{"formula": "the gas-phase dissociation SnClI2⁺ → SnClI⁺ + I", "xc": "ωB97M-V//ωB97X-D3(BJ)", "remark": "not checked against measurements", "dissociation energy at 0 K [eV]": 2.02}
{"formula": "gas-phase dissociative electron attachment e⁻ + GeCl2(OiPr) → GeCl(OiPr) + Cl⁻", "xc": "r²SCAN-D4//ωB97X-D3(BJ)", "remark": "not checked against measurements", "thermochemical threshold energy at 0 K [eV]": -1.50}
{"formula": "zincblende gallium arsenide", "case": "N–H defect pair (N_As–H_i), in its lowest form at each charge", "xc": "HSE", "lowest principal value of the elastic dipole (positive if it expands the crystal) (charge +1, Fermi level at the valence band top) [eV]": -7.8, "middle principal value of the elastic dipole (positive if it expands the crystal) (charge +1, Fermi level at the valence band top) [eV]": -7.8, "highest principal value of the elastic dipole (positive if it expands the crystal) (charge +1, Fermi level at the valence band top) [eV]": 3.6}
{"formula": "amorphous Al2O3 surface at a coverage of 7.2 OH per nm²", "case": "C atom (bonded to 3 H and Al; one of 3 alike) of intact adsorbed AlMe3, coverage 0.90 per nm²", "xc": "r²SCAN ΔSCF on r²SCAN+rVV10 geometries", "remark": "not checked against measurements; one small patch, and a learned potential made the glass; the surface is metastable, as it has a lower form; at best metastable, as a reacted form is lower; a bond of the surface opens", "core-level C 1s binding-energy shift (relative to C bonded to 3 H and Al in gaseous AlMe3) [eV]": -1.58, "initial-state part of the C 1s shift (relative to C bonded to 3 H and Al in gaseous AlMe3) [eV]": -0.76, "final-state (screening) part of the C 1s shift (relative to C bonded to 3 H and Al in gaseous AlMe3) [eV]": -0.82}